We ran rVV10 on trigonal Ge2Au2Te5 [P-3m1, trigonal] and found that its V/N is 27.2 Å3/atom.

We ran DFT (PBEsol) on cubic TiZrMo4 [F-43m, cubic] (at 10 GPa) and found that its calculated band gap is 0.00 eV.

We ran revTPSS on tetragonal Ba2RuSnO6 [P4/mmm, tetragonal] (remark: not the ground state) and found that its net spin moment is 0.21 Bohr magnetons per atom.

We ran PET-MAD-S 1.6 (machine-learned potential) on tetragonal Na2SnPbI6 [P4/mmm, tetragonal] and found that its lowest zone-centre optic mode frequency (negative when imaginary) is -89.41 cm⁻¹.